AM05 run on inverse spinel Fe3O4, at p = 10 GPa (remark: doubtful: the run may have ended in a false, metastable or unconverged electronic or spin state) finished: maximum spin magnetic moment on a single atom = 3.483 μB; vs lab value: Fe3O4 (Fd-3m) at ambient pressure: ordered moment 3.7 μB (powder, for Fe, 298 K, B (octahedral) site, room temperature uncertain)
DFT-HSE06 run on HfFeIrTl (F-43m, cubic) finished: isotropic aggregate VP = 4.538 km s⁻¹, polycrystalline transverse sound velocity = 2.523 km s⁻¹, Debye temperature from elastic constants = 329.4 K
DFT-PBEsol run on Hf3Co2In3 (P-62m, hexagonal) finished: average DOS within approximately ±0.2 eV of the Fermi level = 0.500 states/eV per atom, Voigt–Reuss–Hill shear modulus = 66.85 GPa, Hill Young's modulus EH = 172.1 GPa, single-crystal elastic constant C11 = 222.5 GPa, single-crystal elastic constant C12 = 94.18 GPa, single-crystal elastic constant C13 = 99.03 GPa
DFT (LDA) run on NbRuNiAl (I-4m2, tetragonal), at p = 2 GPa finished: volume per atom = 13.4 Å^3/atom